Simulation summary

When trirutile Al2TeO6 is calculated with r2SCAN meta-GGA, the specific heat at constant volume at 298 K is 0.528 J/(g K).
When V3FeO8 (No. 8) is calculated with r2SCAN+U, the specific heat at constant volume at 298 K is 0.652 J/(g K).
We ran r2SCAN meta-GGA on TiCs2F6 (No. 164) and found that its specific heat at constant volume at 298 K is 0.455 J/(g K).
When Ba2Cu2HfS5 (C2/m) is calculated with r2SCAN meta-GGA, the specific heat at constant volume at 298 K is 0.314 J/(g K).
When Mo2BiAgO8 (No. 82) is calculated with r2SCAN meta-GGA, the specific heat at constant volume at 298 K is 0.366 J/(g K).
When In2Ba3As4 (No. 15) is calculated with r2SCAN+rVV10, the specific heat at constant volume at 298 K is 0.231 J/(g K).
When Y2C3N6 (No. 12) is calculated with r2SCAN meta-GGA, the specific heat at constant volume at 298 K is 0.597 J/(g K).
When RbSbO2 (No. 15) is calculated with r2SCAN meta-GGA, the specific heat at constant volume at 298 K is 0.354 J/(g K).
We ran r2SCAN+U on FeCoCuF6 (No. 102) and found that its specific heat at constant volume at 298 K is 0.665 J/(g K).
When K3FeO2 (P41212) is calculated with r2SCAN meta-GGA, the specific heat at constant volume at 298 K is 0.658 J/(g K).
When K2Zn3Se4O12 (No. 15) is calculated with r2SCAN meta-GGA, the specific heat at constant volume at 298 K is 0.526 J/(g K).
We ran r2SCAN+rVV10 on SiSe2 (No. 14) and found that its specific heat at constant volume at 298 K is 0.355 J/(g K).
When In2Sr3P4 (No. 58) is calculated with r2SCAN+rVV10, the specific heat at constant volume at 298 K is 0.340 J/(g K).
We ran r2SCAN meta-GGA on Y2GeO4(CO3) (P-1) and found that its specific heat at constant volume at 298 K is 0.504 J/(g K).
When Cu2NiO2 (C2/c) is calculated with r2SCAN+U, the specific heat at constant volume at 298 K is 0.464 J/(g K).
When ZnAl4O7 (C2/c) is calculated with r2SCAN meta-GGA, the specific heat at constant volume at 298 K is 0.693 J/(g K).
When langasite-type Ba3Co3TeO14P2 is calculated with r2SCAN+U, the specific heat at constant volume at 298 K is 0.420 J/(g K).
We ran r2SCAN meta-GGA on Y3CuSiS7 (P63) and found that its specific heat at constant volume at 298 K is 0.456 J/(g K).
We ran r2SCAN+rVV10 on SrCaMgSbP (Cmc21) and found that its specific heat at constant volume at 298 K is 0.384 J/(g K).
We ran r2SCAN meta-GGA on reidite (ZrSiO4) (No. 88) and found that its specific heat at constant volume at 298 K is 0.534 J/(g K).
We ran r2SCAN+rVV10 on Bi2Te2S (No. 160) and found that its specific heat at constant volume at 298 K is 0.173 J/(g K).
When VHfBr6 (No. 162) is calculated with r2SCAN+U+rVV10, the specific heat at constant volume at 298 K is 0.270 J/(g K).
When Bi5Y3O12 (No. 217) is calculated with r2SCAN meta-GGA, the specific heat at constant volume at 298 K is 0.274 J/(g K).
We ran r2SCAN+rVV10 on Ba6SeS5 (C2/m) and found that its specific heat at constant volume at 298 K is 0.272 J/(g K).